First-principles data

HSE06 (partly with r2SCAN force constants) + T-matrix and Boltzmann transport gives interstitial Mg in zinc-blende InAs [F-43m] (charge +2, no free-carrier scattering) (remark: the same calculation in r2SCAN missed its lab check on dopants that give free carriers; the defect's scattering is probably a little low) a lattice heat conductivity for 1 × 10¹⁷ defects per cubic centimetre at 300 K of 27.2 W m-1 K-1, a phononic thermal conductivity at 300 K with 1 × 10¹⁸ defects per cubic centimeter of 27.1 W m-1 K-1, a k$_{L}$ (300 K, defect conc. 1e19 cm⁻³) of 25.6 W m-1 K-1, a κ$_{L}$ at 300 K with 1 × 10²⁰ defects/cm³ of 18.9 W m-1 K-1 and a phononic thermal conductivity at 300 K with 1 × 10²¹ defects per cubic centimetre of 9.73 W m-1 K-1.
DFT (r2SCAN) gives a Ga atom (with a share of the trapped electrons; neighbours O at 1.89, 1.95 and 2.01 Å; nearest metal In at 2.78 Å; 1.53 Å from the defect) at an O vacancy (charge 0; the missing O was bonded to 3 Ga; nearest metals Ga at 1.5 Å, In at 2.2 Å, Ga at 2.8 Å, Ga at 2.9 Å and Ga at 3.4 Å) in amorphous oxide of In and Ga in the atomic ratio 1:2 (remark: such values missed their lab check; a learned potential made the glass) a ⁷¹Ga quadrupolar coupling constant C_Q of 23.7 MHz and an EFG tensor asymmetry of 0.55.
harmonic transition-state theory on r2SCAN+rVV10//rev-vdW-DF2 gives Al(N(CH$_{3}$)$_{2}$)2(ads) + CuCl(ads) → Al(N(CH$_{3}$)$_{2}$)2Cl(ads) + Cu(ads) on θ-CuAl$_{2}$(101) with mixed Al/Cu termination (remark: the same calculation in rev-vdW-DF2 missed its lab check on barriers) a lg(k$_{f}$/s⁻¹) at 200 °C, site-normalised, unit coverages of 11.5, a lg(k$_{f}$/s⁻¹) at 300 °C, site-normalised, unit coverages of 11.9, a lg(k$_{f}$/s⁻¹) at 400 °C, site-normalised, unit coverages of 12.2 and a log10 k$_{b}$ (s⁻¹ per site, unit coverages) at 300 °C of 7.0.
HSE06 on r2SCAN geometries gives an In atom (bonded to 6 O; 2.84 Å from the defect) at interstitial H (charge +1; as a hydroxyl; nearest metals Ga at 2.6 Å, In at 2.7 Å, In at 2.8 Å, In at 2.8 Å and Ga at 3.1 Å) in amorphous oxide of In and Ga in the atomic ratio 2:1 (remark: such values missed their lab check, which had only other elements; a learned potential made the glass) a ¹¹⁵In quadrupole coupling C_Q (eQV_zz/h) of 177 MHz.